Relaxed structures from a DFT study of CH3CH2CH3 adsorbed on Al/Cu-terminated θ-CuAl2(101)

They can include metastable forms and reference structures, such as a clean host or a free molecule. Learned potentials proposed many of the starting structures, and made any amorphous part.

A slab (Al48C3Cu24H8), relaxed in rev-vdW-DF2 with the first 30 atoms held:
83
Lattice="12.0884 0 0 -3.0221 11.6434 0 0 0 25" pbc="T T F"
Al 3.979 2.763 6
Al 10.023 2.763 6
Al 0.957 6.644 6
Al 7.001 6.644 6
Al -2.065 10.525 6
Al 3.979 10.525 6
Cu 0 1.254 6.348
Cu 6.044 1.254 6.348
Cu 3.022 5.135 6.348
Cu 9.066 5.135 6.348
Cu 0 9.016 6.348
Cu 6.044 9.016 6.348
Al 0.957 3.626 6.696
Al 7.001 3.626 6.696
Al 3.979 7.507 6.696
Al 10.023 7.507 6.696
Al 0.957 11.388 6.696
Al 7.001 11.388 6.696
Al 2.065 1.235 7.896
Al 8.11 1.235 7.896
Al -0.957 5.116 7.896
Al 5.088 5.116 7.896
Al 2.065 8.997 7.896
Al 8.11 8.997 7.896
Cu 3.022 3.607 8.244
Cu 9.066 3.607 8.244
Cu 0 7.488 8.244
Cu 6.044 7.488 8.244
Cu 3.022 11.369 8.244
Cu 9.066 11.369 8.244
Al 5.069 2.082 8.589
Al 11.115 2.082 8.591
Al 2.051 5.965 8.591
Al 8.093 5.963 8.592
Al -0.973 9.846 8.591
Al 5.071 9.845 8.591
Al 0.969 3.565 9.755
Al 7.009 3.566 9.754
Al 3.99 7.447 9.758
Al 10.032 7.45 9.753
Al 0.968 11.328 9.758
Al 7.011 11.327 9.758
Cu 3.009 2.042 10.149
Cu -0.011 5.924 10.145
Cu 6.032 5.924 10.148
Cu 3.009 9.804 10.149
Cu 9.053 9.805 10.149
Cu 9.053 2.043 10.15
Al 0.969 0.491 10.506
Al 7.008 0.491 10.502
Al 3.988 4.375 10.506
Al 10.032 4.377 10.508
Al 0.966 8.256 10.505
Al 7.01 8.256 10.507
Al 11.094 1.993 11.641
Al 5.042 1.994 11.65
Al 2.025 5.878 11.651
Al 8.069 5.878 11.652
Al -0.999 9.755 11.653
Al 5.046 9.757 11.652
Cu 3.044 0.423 12.034
Cu 9.088 0.425 12.033
Cu 0.027 4.308 12.027
Cu 6.066 4.307 12.032
Cu 3.046 8.187 12.034
Cu 9.087 8.188 12.034
Al 1.665 2.518 12.346
Al 7.693 2.507 12.335
Al -1.345 6.416 12.336
Al 4.69 6.402 12.346
Al 1.666 10.281 12.346
Al 7.71 10.284 12.347
H 9.602 3.853 14.173
H 11.427 2.462 15.184
H 9.859 1.634 15.34
C 9.706 3.807 15.276
H 10.323 4.681 15.548
H 7.685 3.075 15.642
H 7.81 4.847 15.608
C 10.433 2.521 15.657
C 8.327 3.927 15.92
H 10.575 2.455 16.747
H 8.405 3.937 17.018

A slab (Al48C3Cu24H8), relaxed in rev-vdW-DF2 with the first 30 atoms held:
83
Lattice="12.0884 0 0 -3.0221 11.6434 0 0 0 25" pbc="T T F"
Al 3.979 2.763 6
Al 10.023 2.763 6
Al 0.957 6.644 6
Al 7.001 6.644 6
Al -2.065 10.525 6
Al 3.979 10.525 6
Cu 0 1.254 6.348
Cu 6.044 1.254 6.348
Cu 3.022 5.135 6.348
Cu 9.066 5.135 6.348
Cu 0 9.016 6.348
Cu 6.044 9.016 6.348
Al 0.957 3.626 6.696
Al 7.001 3.626 6.696
Al 3.979 7.507 6.696
Al 10.023 7.507 6.696
Al 0.957 11.388 6.696
Al 7.001 11.388 6.696
Al 2.065 1.235 7.896
Al 8.11 1.235 7.896
Al -0.957 5.116 7.896
Al 5.088 5.116 7.896
Al 2.065 8.997 7.896
Al 8.11 8.997 7.896
Cu 3.022 3.607 8.244
Cu 9.066 3.607 8.244
Cu 0 7.488 8.244
Cu 6.044 7.488 8.244
Cu 3.022 11.369 8.244
Cu 9.066 11.369 8.244
Al 5.07 2.082 8.59
Al 11.114 2.082 8.59
Al 2.051 5.965 8.591
Al 8.092 5.963 8.591
Al -0.972 9.846 8.591
Al 5.071 9.845 8.591
Al 0.969 3.565 9.753
Al 7.009 3.566 9.756
Al 3.991 7.447 9.758
Al 10.031 7.449 9.752
Al 0.968 11.329 9.758
Al 7.011 11.327 9.756
Cu 3.01 2.042 10.149
Cu -0.011 5.925 10.145
Cu 6.033 5.924 10.149
Cu 3.009 9.805 10.149
Cu 9.054 9.805 10.148
Cu 9.052 2.044 10.151
Al 0.972 0.489 10.506
Al 7.008 0.493 10.504
Al 3.988 4.375 10.506
Al 10.031 4.378 10.507
Al 0.966 8.258 10.505
Al 7.01 8.256 10.507
Al 11.097 1.993 11.633
Al 5.044 1.995 11.65
Al 2.025 5.878 11.651
Al 8.07 5.878 11.656
Al -0.999 9.755 11.654
Al 5.046 9.758 11.651
Cu 3.045 0.424 12.034
Cu 9.088 0.425 12.03
Cu 0.027 4.308 12.024
Cu 6.067 4.307 12.034
Cu 3.045 8.188 12.033
Cu 9.087 8.189 12.034
Al 1.667 2.52 12.344
Al 7.7 2.513 12.344
Al -1.343 6.42 12.33
Al 4.69 6.402 12.346
Al 1.667 10.281 12.346
Al 7.71 10.283 12.346
H 9.976 3.654 14.266
H -0.408 2.013 15.149
H 10.043 1.32 15.187
C 10.103 3.501 15.356
H -0.103 4.591 15.459
C 10.682 2.111 15.607
H 10.553 5.611 15.721
H 9.09 3.568 15.79
C -1.106 4.617 15.915
H 10.794 1.919 16.686
H -0.981 4.512 17.004

A slab (Al48C3Cu24H8), relaxed in rev-vdW-DF2 with the first 30 atoms held:
83
Lattice="12.0884 0 0 -3.0221 11.6434 0 0 0 25" pbc="T T F"
Al 3.979 2.763 6
Al 10.023 2.763 6
Al 0.957 6.644 6
Al 7.001 6.644 6
Al -2.065 10.525 6
Al 3.979 10.525 6
Cu 0 1.254 6.348
Cu 6.044 1.254 6.348
Cu 3.022 5.135 6.348
Cu 9.066 5.135 6.348
Cu 0 9.016 6.348
Cu 6.044 9.016 6.348
Al 0.957 3.626 6.696
Al 7.001 3.626 6.696
Al 3.979 7.507 6.696
Al 10.023 7.507 6.696
Al 0.957 11.388 6.696
Al 7.001 11.388 6.696
Al 2.065 1.235 7.896
Al 8.11 1.235 7.896
Al -0.957 5.116 7.896
Al 5.088 5.116 7.896
Al 2.065 8.997 7.896
Al 8.11 8.997 7.896
Cu 3.022 3.607 8.244
Cu 9.066 3.607 8.244
Cu 0 7.488 8.244
Cu 6.044 7.488 8.244
Cu 3.022 11.369 8.244
Cu 9.066 11.369 8.244
Al 5.069 2.082 8.589
Al 11.114 2.082 8.591
Al 2.051 5.965 8.591
Al 8.093 5.963 8.592
Al -0.973 9.846 8.591
Al 5.071 9.845 8.591
Al 0.969 3.564 9.755
Al 7.008 3.566 9.754
Al 3.99 7.447 9.758
Al 10.031 7.45 9.752
Al 0.967 11.328 9.758
Al 7.011 11.327 9.757
Cu 3.009 2.042 10.149
Cu -0.011 5.924 10.145
Cu 6.032 5.924 10.148
Cu 3.009 9.804 10.148
Cu 9.053 9.805 10.149
Cu 9.052 2.044 10.15
Al 0.969 0.491 10.506
Al 7.008 0.491 10.502
Al 3.988 4.375 10.506
Al 10.032 4.377 10.508
Al 0.966 8.257 10.505
Al 7.009 8.256 10.507
Al 11.094 1.993 11.64
Al 5.043 1.994 11.651
Al 2.025 5.879 11.65
Al 8.07 5.878 11.652
Al -0.999 9.755 11.653
Al 5.045 9.757 11.652
Cu 3.044 0.423 12.034
Cu 9.087 0.425 12.032
Cu 0.028 4.308 12.026
Cu 6.066 4.307 12.032
Cu 3.045 8.188 12.034
Cu 9.086 8.189 12.035
Al 1.663 2.516 12.347
Al 7.694 2.508 12.335
Al -1.341 6.422 12.332
Al 4.691 6.403 12.346
Al 1.667 10.282 12.346
Al 7.709 10.284 12.347
H 9.657 3.848 14.137
H 11.177 2.178 15.224
C 9.76 3.843 15.241
H 9.48 1.69 15.432
H 10.542 4.59 15.463
H 8.12 5.264 15.513
H 7.635 3.559 15.634
C 10.222 2.462 15.694
C 8.439 4.274 15.872
H 10.364 2.431 16.786
H 8.525 4.324 16.969

A slab (Al48C3Cu24H8), relaxed in rev-vdW-DF2 with the first 30 atoms held:
83
Lattice="12.0884 0 0 -3.0221 11.6434 0 0 0 25" pbc="T T F"
Al 3.979 2.763 6
Al 10.023 2.763 6
Al 0.957 6.644 6
Al 7.001 6.644 6
Al -2.065 10.525 6
Al 3.979 10.525 6
Cu 0 1.254 6.348
Cu 6.044 1.254 6.348
Cu 3.022 5.135 6.348
Cu 9.066 5.135 6.348
Cu 0 9.016 6.348
Cu 6.044 9.016 6.348
Al 0.957 3.626 6.696
Al 7.001 3.626 6.696
Al 3.979 7.507 6.696
Al 10.023 7.507 6.696
Al 0.957 11.388 6.696
Al 7.001 11.388 6.696
Al 2.065 1.235 7.896
Al 8.11 1.235 7.896
Al -0.957 5.116 7.896
Al 5.088 5.116 7.896
Al 2.065 8.997 7.896
Al 8.11 8.997 7.896
Cu 3.022 3.607 8.244
Cu 9.066 3.607 8.244
Cu 0 7.488 8.244
Cu 6.044 7.488 8.244
Cu 3.022 11.369 8.244
Cu 9.066 11.369 8.244
Al 5.071 2.083 8.591
Al 11.116 2.084 8.591
Al 2.047 5.963 8.589
Al 8.092 5.964 8.591
Al -0.97 9.846 8.591
Al 5.07 9.844 8.592
Al 0.968 3.566 9.758
Al 7.011 3.565 9.757
Al 3.986 7.447 9.756
Al 10.035 7.446 9.754
Al 0.969 11.328 9.758
Al 7.009 11.331 9.751
Cu 3.009 2.042 10.149
Cu 9.054 2.043 10.148
Cu -0.013 5.924 10.149
Cu 3.01 9.805 10.149
Cu 9.056 9.806 10.144
Cu 6.03 5.926 10.152
Al 0.966 0.495 10.505
Al 7.01 0.494 10.507
Al 3.986 4.374 10.503
Al 10.036 4.371 10.506
Al 0.966 8.256 10.506
Al 7.009 8.259 10.508
Al 8.073 5.875 11.637
Al 5.045 1.996 11.651
Al 11.089 1.993 11.654
Al 2.021 5.876 11.65
Al -0.997 9.76 11.651
Al 5.048 9.76 11.655
Cu 3.045 0.426 12.034
Cu 9.086 0.427 12.034
Cu 0.022 4.305 12.034
Cu 6.065 4.307 12.031
Cu 3.044 8.189 12.033
Cu 9.092 8.19 12.025
Al 1.666 2.519 12.346
Al 7.71 2.521 12.346
Al -1.357 6.401 12.345
Al 4.673 6.392 12.342
Al 1.668 10.284 12.346
Al 7.725 10.304 12.328
H 6.808 7.674 14.217
H 6.98 5.354 15.159
H 8.564 6.164 15.219
C 6.875 7.535 15.315
H 8.664 8.756 15.531
C 7.534 6.191 15.613
H 5.834 7.532 15.682
H 7.148 9.674 15.688
C 7.634 8.713 15.92
H 7.589 6.01 16.698
H 7.694 8.623 17.015

A slab (Al48C3Cu24H8), relaxed in rev-vdW-DF2 with the first 30 atoms held:
83
Lattice="12.0884 0 0 -3.0221 11.6434 0 0 0 25" pbc="T T F"
Al 3.979 2.763 6
Al 10.023 2.763 6
Al 0.957 6.644 6
Al 7.001 6.644 6
Al -2.065 10.525 6
Al 3.979 10.525 6
Cu 0 1.254 6.348
Cu 6.044 1.254 6.348
Cu 3.022 5.135 6.348
Cu 9.066 5.135 6.348
Cu 0 9.016 6.348
Cu 6.044 9.016 6.348
Al 0.957 3.626 6.696
Al 7.001 3.626 6.696
Al 3.979 7.507 6.696
Al 10.023 7.507 6.696
Al 0.957 11.388 6.696
Al 7.001 11.388 6.696
Al 2.065 1.235 7.896
Al 8.11 1.235 7.896
Al -0.957 5.116 7.896
Al 5.088 5.116 7.896
Al 2.065 8.997 7.896
Al 8.11 8.997 7.896
Cu 3.022 3.607 8.244
Cu 9.066 3.607 8.244
Cu 0 7.488 8.244
Cu 6.044 7.488 8.244
Cu 3.022 11.369 8.244
Cu 9.066 11.369 8.244
Al 5.07 2.082 8.591
Al 11.114 2.082 8.589
Al 2.048 5.963 8.592
Al 8.095 5.965 8.591
Al -0.973 9.845 8.591
Al 5.072 9.846 8.591
Al 0.965 3.566 9.756
Al 7.013 3.565 9.754
Al 3.987 7.449 9.752
Al 10.035 7.447 9.758
Al 0.967 11.327 9.756
Al 7.012 11.329 9.758
Cu 9.053 2.043 10.149
Cu -0.012 5.924 10.149
Cu 6.033 5.924 10.144
Cu 3.009 9.805 10.148
Cu 9.053 9.804 10.149
Cu 3.008 2.044 10.151
Al 0.963 0.492 10.503
Al 7.015 0.49 10.506
Al 3.987 4.378 10.508
Al 10.032 4.375 10.506
Al 0.966 8.256 10.507
Al 7.01 8.257 10.505
Al 5.052 1.993 11.636
Al 11.087 1.994 11.65
Al 2.025 5.878 11.655
Al 8.069 5.878 11.651
Al -0.999 9.757 11.651
Al 5.045 9.755 11.654
Cu 3.043 0.425 12.031
Cu 9.088 0.424 12.034
Cu 0.022 4.307 12.033
Cu 6.07 4.308 12.026
Cu 3.042 8.189 12.034
Cu 9.089 8.188 12.034
Al 1.652 2.51 12.341
Al 7.709 2.519 12.345
Al -1.355 6.402 12.346
Al 4.701 6.42 12.331
Al 1.665 10.283 12.346
Al 7.71 10.281 12.346
H 3.824 3.716 14.228
H 4.011 1.391 15.152
H 5.585 2.215 15.234
C 3.881 3.568 15.325
C 4.552 2.229 15.618
H 5.654 4.809 15.567
H 2.837 3.55 15.682
H 4.125 5.707 15.72
C 4.621 4.75 15.947
H 4.599 2.04 16.701
H 4.674 4.65 17.042
